{"formula": "elpasolite Cs2KVF6", "xc": "DFT-PBE", "calculated smallest direct gap [eV]": 0.37}
{"formula": "GaAlAs2", "sg": "Pna21", "xc": "DFT-HSE06", "calculated band gap [eV]": 1.9}